DFT results

* amorphous SiO2 bearing 4.1 OH groups per square nanometer, O atom (in a molecule with no bond to the surface; bonded to C; accepting 2 H bonds from O) of intact adsorbed acetylacetone (enol), coverage 0.69 per nm²: r2SCAN ΔSCF on r2SCAN+rVV10 geometries (remark: its lab check passed, but had no case like this; one small patch, and a learned potential made the glass; the surface is metastable, as it has a lower form) binding energy E_b of the oxygen 1s level with respect to the vacuum level of the surface without adsorbates (calibrated to one measured line) 537.63 eV, O 1s relative binding energy (substrate line set to zero) -0.57 eV, O 1s CLS in the initial-state approximation, relative to the substrate peak -0.08 eV, final-state (screening) contribution to the O 1s binding energy shift from the substrate line -0.49 eV